First-principles data

At the rev-vdW-DF2 level, RhCl(PF3)2 adsorbed on Rh(111) with an Zn precoverage of 15.9 nm⁻² (1.57 nm² cell) (remark: it may split as it lands) shows a nearest surface Zn distance from adsorbate Rh of 2.53 Å, a nearest surface Zn distance from adsorbate Cl of 2.32 Å, a d_Rh–Cl of the adsorbed species of 2.60 Å, a d_Rh–P of the adsorbed species of 2.19 Å and a largest F-P bond length inside the adsorbate of 1.60 Å.